PET-OMAD-S (machine-learned potential) run on CdHgMg3Se5 [Cm] finished: cell volume per atom = 27.1 Å3/atom
r²SCAN run on BeHg2PbS4 [P-42m] (remark: doubtful) finished: directionally averaged hole effective mass (harmonic mean) = 0.612 m_e